First-principles data

Mn2PtIn (space group F-43m, No. 216); PBEsol+DMFT; largest long-lived d-shell local moment in the paramagnetic state: 3.702 Bohr magnetons; largest unscreened (instantaneous) d-shell local moment: 3.830 Bohr magnetons
TbMnSb2 (space group P4/nmm, No. 129); PBEsol+DMFT; largest long-lived d-shell local moment in the paramagnetic state: 3.407 Bohr magnetons; largest unscreened (instantaneous) d-shell local moment: 3.575 Bohr magnetons
VMn3 (space group Pm-3m, No. 221); PBEsol+DMFT; largest long-lived d-shell local moment in the paramagnetic state: 0.791 Bohr magnetons; largest unscreened (instantaneous) d-shell local moment: 2.176 Bohr magnetons; ratio of the quasiparticle effective mass to the band mass: 1.827
PtFe6Ni7 (space group P4/mmm, No. 123); PBEsol+DMFT; largest long-lived d-shell local moment in the paramagnetic state: 2.365 Bohr magnetons; largest unscreened (instantaneous) d-shell local moment: 2.670 Bohr magnetons
NbW3S3Se5 (space group P3m1), at 3 GPa; PBEsol+DMFT; largest long-lived d-shell local moment in the paramagnetic state: 0.201 Bohr magnetons; largest unscreened (instantaneous) d-shell local moment: 1.705 Bohr magnetons; ratio of the quasiparticle effective mass to the band mass: 1.102
HfFe5 (space group F-43m, No. 216); PBEsol+DMFT; largest long-lived d-shell local moment in the paramagnetic state: 2.314 Bohr magnetons; largest unscreened (instantaneous) d-shell local moment: 2.643 Bohr magnetons
FeTi2Si2 (space group P4/mbm); PBEsol+DMFT; largest long-lived d-shell local moment in the paramagnetic state: 0.712 Bohr magnetons; largest unscreened (instantaneous) d-shell local moment: 1.808 Bohr magnetons; ratio of the quasiparticle effective mass to the band mass: 1.886
WMo2TaO8 (space group P2/m, No. 10), +3.38% shear strain between [100] and [001]; PBEsol+DMFT; largest long-lived d-shell local moment in the paramagnetic state: 0.516 Bohr magnetons; largest unscreened (instantaneous) d-shell local moment: 1.751 Bohr magnetons; ratio of the quasiparticle effective mass to the band mass: 1.460
CoNi5 (space group P2/m, No. 10), +1.5% biaxial strain in the (100) plane; PBEsol+DMFT; largest long-lived d-shell local moment in the paramagnetic state: 1.244 Bohr magnetons; largest unscreened (instantaneous) d-shell local moment: 1.746 Bohr magnetons; ratio of the quasiparticle effective mass to the band mass: 2.525
VBSbO (space group P4/nmm, No. 129); PBEsol+DMFT; largest long-lived d-shell local moment in the paramagnetic state: 2.748 Bohr magnetons; largest unscreened (instantaneous) d-shell local moment: 2.875 Bohr magnetons
AlB2-type manganese diboride; PBEsol+DMFT (remark: not the ground state); largest long-lived d-shell local moment in the paramagnetic state: 1.922 Bohr magnetons; largest unscreened (instantaneous) d-shell local moment: 2.571 Bohr magnetons
NiCo6Ge (space group P-6m2, No. 187); PBEsol+DMFT; largest long-lived d-shell local moment in the paramagnetic state: 0.657 Bohr magnetons; largest unscreened (instantaneous) d-shell local moment: 1.556 Bohr magnetons; ratio of the quasiparticle effective mass to the band mass: 2.051
L12 Fe3Ga, -1.5% uniaxial strain along [111]; PBEsol+DMFT; largest long-lived d-shell local moment in the paramagnetic state: 1.607 Bohr magnetons; largest unscreened (instantaneous) d-shell local moment: 2.236 Bohr magnetons; ratio of the quasiparticle effective mass to the band mass: 4.160
FeSi5 (space group I4/mcm, No. 140); PBEsol+DMFT; largest long-lived d-shell local moment in the paramagnetic state: 0.103 Bohr magnetons; largest unscreened (instantaneous) d-shell local moment: 1.606 Bohr magnetons; ratio of the quasiparticle effective mass to the band mass: 1.098
Hf2Mn3Ru (space group R-3m, No. 166); PBEsol+DMFT; largest long-lived d-shell local moment in the paramagnetic state: 1.030 Bohr magnetons; largest unscreened (instantaneous) d-shell local moment: 2.267 Bohr magnetons; ratio of the quasiparticle effective mass to the band mass: 2.014
HfVSe2Te2 (space group P3m1, No. 156); PBEsol+DMFT; largest long-lived d-shell local moment in the paramagnetic state: 1.428 Bohr magnetons; largest unscreened (instantaneous) d-shell local moment: 2.229 Bohr magnetons; ratio of the quasiparticle effective mass to the band mass: 2.334